[DFT-PBEsol] ordered Na0.5Li0.5TaO3 [No. 146], Hf_Ta (site 2 of 2), 1-in-8 replacement (remark: doubtful): total spin magnetic moment of the cell = 1 μ_B
[DFT-PBE] TiNbCo4 intermetallic [No. 216], Zr_Nb, 1-in-4 replacement (remark: doubtful): total spin magnetic moment of the cell = 5.963 μ_B
[DFT-PBE] ZrOS (zirconium oxysulfide) [No. 198], N_O, 1-in-8 replacement (remark: doubtful: the moment doesn't fit the electron count, so bands are partly filled on this k-mesh): total spin magnetic moment of the cell = 0.683 μ_B, largest single-site spin moment (m_max) = 0.190 μ_B
[rev-vdW-DF2] ordered H2Cd0.5Zn0.5O2 [No. 10], Cu_Zn, 1-in-4 replacement: total spin magnetic moment of the cell = 1 μ_B, largest single-site spin moment (m_max) = 0.601 μ_B
[PBE+D3] Al3PAs2 [No. 8], neutral Vac_Al (site 4 of 6), periodic cell with 36 atoms (remark: doubtful: the moment doesn't fit the electron count, so bands are partly filled on this k-mesh): total spin magnetic moment of the cell = 0.775 μ_B, largest single-site spin moment (m_max) = 0.140 μ_B
[vdW-DF2] NiO [R-3m], neutral Ni vacancy, 28-atom cell: total spin magnetic moment of the cell = 0.000 μ_B, largest single-site spin moment (m_max) = 1.341 μ_B
[DFT (r2SCAN)] aluminum indium gallium nitride Al3InGa2N6 [No. 1], neutral Vac_Ga (site 2 of 2), periodic cell with 36 atoms: total spin magnetic moment of the cell = 3 μ_B, largest single-site spin moment (m_max) = 0.518 μ_B
[DFT-PBEsol] ordered PbZr0.5Ti0.5O3 [No. 99], neutral Vac_O (next to 1 Ti), periodic cell with 30 atoms: total spin magnetic moment of the cell = 0.092 μ_B, largest single-site spin moment (m_max) = 0.021 μ_B
[PW91] ordered Zr0.25Hf0.75O2 [No. 115], vanadium-on-Hf substitution (site 1 of 2), 1-in-6 replacement: total spin magnetic moment of the cell = 1 μ_B, largest single-site spin moment (m_max) = 0.998 μ_B
[hybrid DFT (HSE06)] TiS2, neutral S vacancy in a sheet, 48-atom cell (remark: doubtful): total spin magnetic moment of the cell = 2 μ_B
[DFT-PBEsol] ordered ZnS0.5Se0.5 [No. 156], In_Zn (next to 1 S and 3 Se), 1-in-18 replacement (remark: doubtful): total spin magnetic moment of the cell = 0.247 μ_B, largest single-site spin moment (m_max) = 0.050 μ_B
[DFT (r2SCAN)] Ba2ZrTiO6 [P4mm], N substituting for O (next to 1 Ti and 1 Zr), 16.7% N: total spin magnetic moment of the cell = 1 μ_B, largest single-site spin moment (m_max) = 0.549 μ_B
[DFT-PBE] rutile GeO2 [P42/mnm], N substituting for O, 1 in 16: total spin magnetic moment of the cell = 1 μ_B, largest single-site spin moment (m_max) = 0.569 μ_B
[revPBE] SiO2 (silica) [No. 1], B_Si (site 3 of 4), 1-in-8 replacement: total spin magnetic moment of the cell = 1 μ_B, largest single-site spin moment (m_max) = 0.375 μ_B
[DFT (r2SCAN)] lanthanum yttrium niobium oxide LaYNb2O8 [No. 5], Zr_Nb (site 2 of 2), 25% Zr doping: total spin magnetic moment of the cell = 1 μ_B, largest single-site spin moment (m_max) = 0.239 μ_B
[revPBE+D3] ordered In0.75Ga0.25Te0.5Se0.5 [No. 156], neutral Vac_Ga, periodic cell with 32 atoms (remark: doubtful: the moment doesn't fit the electron count, so bands are partly filled on this k-mesh): total spin magnetic moment of the cell = 0.566 μ_B, largest single-site spin moment (m_max) = 0.069 μ_B